Computed values

At the r²SCAN shifted to the HSE06 gap level, MgGeN$_2$ (space group I-42d, No. 122) shows a direct-transition absorption onset at α = 1 × 10⁴ cm⁻¹ of 4.03 eV, a calculated E$_{onset}$ − E$_g$ of 0.07 eV, a direct-transition absorption onset at α = 10 × 10⁴ cm⁻¹ of 4.82 eV, a coefficient of direct absorption for 589 nm light of 0.00 per μm and a limiting efficiency of a 0.5-micrometre-thick solar cell based on the direct absorption spectrum of 0.0 %.

According to DFT (r2SCAN), YRhP (space group P2$_1$3, No. 198) has a real permittivity ε′ at 633 nm of 5.5 and an ε$_2$ at 633 nm of 20.

At the DFT (r2SCAN) level, tetragonal SrEuAg2S2F2 (space group P4mm) shows an opaque-surface solar absorptance α$_{sol}$ of 83 %, a visible transmittance T$_{vis}$ at a film thickness of 10 nm of 86 %, a hyperbolic spectral bandwidth Δ(ħω) of 0.00 eV and a mean interband ε″ (800–2500 nm) of 1.1.

According to r²SCAN+rVV10, Tl$_2$ErYS$_4$ (space group P2/m, No. 10) has an energy spacing of the two uppermost valence bands of 0.85 eV.

At the DFT (r2SCAN) level, MgPt$_2$Zn$_2$Ga$_2$ (space group R-3m, No. 166) shows a ΔE$_f$ of -0.58 eV per atom.

At the r²SCAN+rVV10 level, C$_{13}$H$_{12}$N$_2$O$_2$ (space group P-1, No. 2) shows a nearest-neighbour bond length d(C–H) of 1.08 Å, a nearest-neighbour bond length d(C–N) of 1.16 Å, a closest C–C contact distance of 1.33 Å and a nearest-neighbour bond length d(C–O) of 1.41 Å.

At the r²SCAN+U level, Ba2CuOsO6 (space group I4/mmm) shows a CIE 1976 lightness of 55, a color coordinate a* of 1, a yellowness (b*) of -7 and a chroma C* of 7.

According to DFT (r2SCAN), BaV2SiO8 (space group C2/m) has a nearest-neighbour bond length d(V–O) of 1.66 Å, a nearest-neighbour bond length d(Si–O) of 1.76 Å and a nearest-neighbour bond length d(Ba–O) of 2.77 Å.

According to r²SCAN+rVV10, monoclinic cesium lanthanum cerium selenide Cs3La2CeSe6 (space group C2/m) has an energy above hull (E$_{hull}$) of 0.0 meV atom⁻¹, a cohesive energy of 4.68 eV per atom and a calculated density of 5.03 g/cc.

At the DFT (r2SCAN) level, Sc$_4$AuZn$_3$ (space group P4/mmm, No. 123) shows a ΔE$_f$ of -0.53 eV per atom.

At the r²SCAN+rVV10 level, AgPS$_3$ (space group P4$_2$/mnm, No. 136) shows a ΔE$_f$ of -0.22 eV per atom.

According to DFT (r2SCAN), CoGa$_3$ (space group P4$_2$/mnm, No. 136) has a Drude plasma energy ħΩ_p of 2.53 eV, a Fermi velocity v$_F$ (rms) of 4.38 ×10⁵ m/s, a product of resistivity and mean free path of 34.4 ×10⁻¹⁶ Ω m², an ω$_p$,min of 2.50 eV, a largest principal plasma frequency of 2.60 eV and a product of bulk resistivity and mean free path (ρ$_{0λ}$) along the optimal axis of 31.2 ×10⁻¹⁶ Ω m².

At the r²SCAN+SOC level, VCrP (space group P-62m, No. 189) shows a V orbital magnetic moment (spin quantization axis along c) of -0.007 Bohr magnetons and a μ$_{orb}$ of V (spins ∥ [120]) of -0.003 Bohr magnetons.

According to r²SCAN+U, Sr3CaMn2Ti2O12 (space group Cmm2) has a mean Bader effective charge Q$_B$ of Sr of 1.62 e, a mean Bader effective charge Q$_B$ of Ca of 1.64 e, a mean Bader effective charge Q$_B$ of Mn of 2.03 e, a mean Bader effective charge Q$_B$ of Ti of 2.37 e and a mean Bader effective charge Q$_B$ of O of -1.28 e.

According to r²SCAN+rVV10, B$_3$S$_3$Br$_3$ (space group P2$_1$/c, No. 14) has a density of states effective mass for electrons of 3.9 m_0, a conduction-band effective DOS at room temperature of 2e+20 cm^-3, an energy separation to the next conduction band of 0.00 eV, a valence-band hole effective mass of 2.7 m_0, a hole density-of-states effective mass of 2.7 m_0 and an effective density of states in the valence band at room temperature of 1.1e+20 cm^-3.

According to r²SCAN+U, YMnGaO$_5$ (space group Pbam, No. 55) has an average Bader volume per Y atom of 12.0 Å^3, an average Bader volume per Mn atom of 6.5 Å^3, an average Bader volume per Ga atom of 8.0 Å^3 and an average Bader volume per O atom of 12.1 Å^3.

According to hybrid DFT (HSE06), CoAsO$_4$ (space group C2/m, No. 12) has a calculated direct band gap of 4.57 eV and a calculated band gap with SOC of 4.22 eV.

According to DFT (r2SCAN), Cr4ZnC2As (space group P-6m2) has a nearest-neighbour bond length d(Cr–C) of 2.02 Å, a nearest-neighbour bond length d(Cr–As) of 2.55 Å and a nearest-neighbour bond length d(Cr–Zn) of 2.75 Å.

At the DFT (r2SCAN) level, MnFeRh4Al2 (space group P4/mmm) shows a volume scaling exponent of the magnetic moment of 0.24 and a bulk modulus of elasticity of 210 GPa.

At the DFT (r2SCAN) level, Nb$_4$W$_3$Mn (space group P4/mmm, No. 123) shows a net magnetization of 0.00 μB per atom.

At the DFT (r2SCAN) level, DyPdAs (space group Pnma) shows a mean Bader effective charge Q$_B$ of Dy of 1.63 e, a mean Bader effective charge Q$_B$ of Pd of -0.54 e and a mean Bader effective charge Q$_B$ of As of -1.09 e.

At the DFT (r2SCAN) level, Cs$_3$RbCd$_2$F$_9$ (space group P-3m1, No. 164) shows a local magnetic moment on Cd of 0.11 Bohr magnetons.

At the DFT (r2SCAN) level, NiAu$_5$Ga$_4$ (space group C2/m, No. 12) shows a CIE 1976 lightness of 83, a color coordinate a* of 2, a yellowness (b*) of 3 and a chroma C* of 4.

According to r²SCAN+U, Cs4PaU3O12 (space group Im-3m) has a zz component of the Cs electric-field-gradient tensor in its principal axis system of 1.32 ×10²¹ V/m², a η$_Q$(Cs) of 0.00, a Cs quadrupolar coupling constant C$_Q$ (absolute value) of 0.110 MHz, a highest ν$_{NQR}$(Cs) of 0.024 MHz and a zz component of the Pa electric-field-gradient tensor in its principal axis system of 0.00 ×10²¹ V/m².

At the DFT (r2SCAN) level, Y$_2$Co$_2$SnSiC (space group Cm, No. 8) shows a net magnetization of 0.00 μB per atom.

At the DFT (r2SCAN) level, orthorhombic ScRuSi shows a Sc 3d PDOS at E$_F$ (states/eV/Sc atom) of 0.90, a Ru 4d PDOS at E$_F$ (states/eV/Ru atom) of 0.80 and a Si 3p PDOS at E$_F$ (states/eV/Si atom) of 0.52.

According to DFT (r2SCAN), Hf2ZrNiPd3As4 (space group Pm) has a mean Bader effective charge Q$_B$ of Hf of 1.74 e, a mean Bader effective charge Q$_B$ of Zr of 1.63 e, a mean Bader effective charge Q$_B$ of Ni of -0.09 e, a mean Bader effective charge Q$_B$ of Pd of -0.52 e and a mean Bader effective charge Q$_B$ of As of -0.87 e.

At the DFT (r2SCAN) level, BaMgRhIn2 (space group P4/mmm) shows a mean Bader effective charge Q$_B$ of Ba of 1.07 e, a mean Bader effective charge Q$_B$ of Mg of 1.30 e, a mean Bader effective charge Q$_B$ of Rh of -2.02 e and a mean Bader effective charge Q$_B$ of In of -0.17 e.

According to DFT (r2SCAN), Ba3Al11 (space group Immm) has an interband ε$_2$ at 3 eV of 15 and an interband ε$_2$ at 5 eV of 3.7.

According to DFT (r2SCAN), Rb$_2$Zn(SeO$_3$)$_2$ (space group R-3m, No. 166) has a ΔE$_f$ of -1.43 eV per atom.

At the r²SCAN+rVV10 level, C$_8$H$_2$CrN$_2$O$_5$ (space group C2/c, No. 15) shows a mean Bader effective charge Q$_B$ of Cr of 1.28 e, a mean Bader effective charge Q$_B$ of C of 0.93 e, a mean Bader effective charge Q$_B$ of O of -1.20 e, a mean Bader effective charge Q$_B$ of N of -1.53 e and a mean Bader effective charge Q$_B$ of H of 0.17 e.

According to DFT (r2SCAN), AgZn$_4$Al$_5$ (space group C2/m, No. 12) has an Ag 4d PDOS at E$_F$ (states/eV/Ag atom) of 0.073, a Zn 3d PDOS at E$_F$ (states/eV/Zn atom) of 0.014 and an Al 3p PDOS at E$_F$ (states/eV/Al atom) of 0.30.